DFT results

- TiMo3S7Se (Pm), neutral S-on-Mo antisite (next to 5 S and 1 Se), 24-atom cell, from the pure elements: r2SCAN meta-GGA (remark: doubtful: it includes the strain energy of another functional's geometry) formation energy 5.96 eV
- Hf3Ti4N7 (hafnium titanium nitride) (I4mm): DFT (PBEsol) density of states within about 0.4 eV of the Fermi level 0.387 states/eV per atom
- Ge2ZnO2Cl2 (P-1): r2SCAN+rVV10 lattice constant a 3.386 Å, lattice constant b 6.103 Å, lattice constant c 6.507 Å, density 4.293 g/cm³, mean distance to the nearest neighbour 2.122 Å, mean distance from Cl to its 2 nearest neighbours 2.435 Å
- scandium niobate (C2/m), (100)-oriented surface, 12.3 Å thick: r2SCAN+D3(BJ) ionization potential 7.87 eV
- Tl2HgSnTe4 (thallium mercury tin telluride) (I-42m), (100)-oriented surface, 8.4 Å thick: r2SCAN meta-GGA electron affinity 4.21 eV
- AgGa2Se4 (silver gallium selenide) (I-4), Al-for-Ga substitution (site 1 of 2), 1 in every 10 substituted: vdW-DF3-opt2 density of states within about 0.4 eV of the Fermi level 0.632 states/eV per atom
- Ca2CdO3 (Immm), (001) surface, 10.0 Å film: DFT (PBEsol) calculated smallest direct gap 1.531 eV
- Hf2CoGe2 (hafnium cobalt germanide) (P4/mbm), (100)-oriented surface, 6.2 Å thick: MACE-MPA-0 (machine-learned potential) surface energy 1.50 J/m2
- Cd4ZnSTe4 (Imm2): Stillinger-Weber (force field) (remark: without LO-TO splitting) highest zone-center phonon 357 cm-1
- Sc3NiGa3Ge2 (scandium nickel gallium germanide) (P-62m), (10-10)-oriented surface, 22.9 Å thick: DFT (PBEsol) surface energy 1.16 J/m2
- wolframite-type gallium tantalate (P2/c), (010)-oriented surface, 16.7 Å thick: SOGGA ionization potential 7.43 eV
- In2B3N5 (Cm), neutral N vacancy (site 5 of 5), simulation box of 30 atoms: DFT-LDA net spin moment of the cell 0.969 μB, largest spin moment on one atom 0.377 μB
- La-Pt-Ga compound LaPtGa2, (001) surface slab, film thickness ~9 Å, plane indexed on the ordered lattice, Sn replacing the outermost Ga atoms: DFT (PBEsol) work function 4.26 eV
- Al3N2P (I-4m2), neutral P vacancy, 54-atom cell, from the pure elements: DFT (PBEsol) formation energy 0.83 eV
- CdHg2SeTe2 (Imm2), (100)-oriented surface, 11.3 Å thick: r2SCAN+D3(BJ)+SOC (remark: doubtful: it includes the strain energy of another functional's geometry) surface energy 0.32 J/m2
- SrSn5Te6 (C2/m), (010) surface, 6.7 Å film: HSE06 hybrid DFT (remark: doubtful: it includes the strain energy of another functional's geometry) surface energy 0.48 J/m2
- InSbSe3, Ti-for-In substitution in a sheet, 1 in every 4 substituted: r2SCAN meta-GGA net spin moment of the cell 1 μB, largest spin moment on one atom 0.863 μB
- W4Mn3Cr5Ge2Si2 (Fmm2): r2SCAN meta-GGA density 10.64 g/cm³, mean distance to the nearest neighbour 2.564 Å, lattice constant a 8.804 Å, lattice constant b 8.805 Å, lattice constant c 10.96 Å, mean distance from Mn to its 14 nearest neighbours 2.765 Å
- In2Al4P5Sb (P3m1), neutral interstitial Cu, simulation box of 36 atoms: TPSS (remark: doubtful: the moment doesn't fit the electron count, so bands are partly filled on this k-mesh) net spin moment of the cell 0.556 μB, largest spin moment on one atom 0.042 μB
- Ta-Pd compound TaPd2 (Immm): HISS density of states within about 0.4 eV of the Fermi level 0.449 states/eV per atom
- La2Sc2BiSb (lanthanum scandium bismuth antimonide) (I4mm), (100)-oriented surface, 9.0 Å thick: r2SCAN meta-GGA density of states within about 0.2 eV of the Fermi level 1.365 states/eV per atom
- Ru-Co-Ni-Ag compound RuCoNi3Ag3 (P1): DFT (PBEsol) density of states within about 0.4 eV of the Fermi level 1.167 states/eV per atom, spin polarisation near the Fermi level -47.31 %, largest spin moment on one atom 1.842 μB, energy of mixing from RuCo4Ag3 and RuNi4Ag3 in the Cm structure -2.681 meV/atom
- MgPd7Te2 (magnesium palladium telluride) (Fmmm), Br-for-Te substitution, 1 in every 6 substituted: r2SCAN meta-GGA lattice constant a 5.664 Å, lattice constant b 5.672 Å, lattice constant c 22.31 Å, mean distance from the doped site to its 8 nearest neighbours 2.830 Å, change in volume per atom 0.240 %
- Ni-Cu-Al compound Ni2CuAl5 (R3m), (11-20)-oriented surface, 5.6 Å thick: DFT (PBEsol) surface energy 1.45 J/m2